When Cu₂CdTiTe₄ in #121 is calculated with PET-OMat-S (machine-learned potential), the formation energy is -0.31 eV/atom.

We ran r2SCAN+rVV10 on HfVS₃Te in #156 (biaxially strained by -3% in the (0001) plane) and found that its strain normal to the (0001) plane is 1.551 %.

We ran r2SCAN+SOC on LiZrPd₂ in #194 and found that its volume is 16.6 Å³/atom.

We ran DFT-r2SCAN on K₂InScI₆ in #146 and found that its electron effective mass is 1.11 m_e.

When BaSr₂CaMg₄Co₄Ga₈ in #139 is calculated with HSEsol, the density of states within about 0.4 eV of the Fermi level is 0.425 states/eV per atom.

We ran r2SCANh on Cu₂HgSiS₄ in #121 (P = 6 GPa) and found that its calculated band gap is 1.63 eV.

When Cu₄I₃Cl in #215 is calculated with DFT-PBEsol, the electron effective mass is 0.16 m_e.

We ran DFT-HSE06 on KRuO₃ in #14 (biaxially strained by -0.5% in the (001) plane) and found that its volume is 20.0 Å³/atom.

When C₂HCl₅ in #62 (ε_[001] = +1.6%, uniaxial) is calculated with r2SCAN+D3(BJ), the lattice constant a is 10.32 Å, the lattice constant b is 10.51 Å, the lattice constant c is 6.287 Å, the density is 1.971 g/cm³, the mean distance to the nearest neighbour is 1.573 Å and the shortest distance from Cl to its first shell of neighbours is 1.767 Å.

When Ba₂CaTaO₆ in #12 (biaxially strained by +0.5% in the (001) plane) is calculated with BLYP, the density of states within about 0.2 eV of the Fermi level is 0.940 states/eV per atom.

When RaAgSF in #129 is calculated with rSCAN, the formation energy is -2.19 eV/atom.

When KVS₂O₈ in #12 is calculated with SCAN, the largest spin moment on one atom is 1.838 μB.

We ran DFT-r2SCAN on VRe in #11 ([010], [100] shear strain component = +4.5%) and found that its mean distance to the nearest neighbour is 2.561 Å, its shortest distance from Re to its first shell of neighbours is 2.561 Å and its longest distance from Re to its first shell of neighbours is 3.097 Å.

We ran PET-OMat-S (machine-learned potential) on Ca3Mg in Cmcm (-0.75% uniaxial strain along [001]) and found that its volume is 37.4 Å³/atom.

We ran DFT-HSE06 on CuZn₂AlTe₄ in #5 and found that its energy relative to the I-42m order is 2.028 meV/atom.

When Hg₂Zn₃Se₂STe₂ in #1 (P1 ordering, 54% unlike pairs) is calculated with DFT-r2SCAN (remark: doubtful: it includes the strain energy of another functional's geometry), the formation energy is -0.53 eV/atom.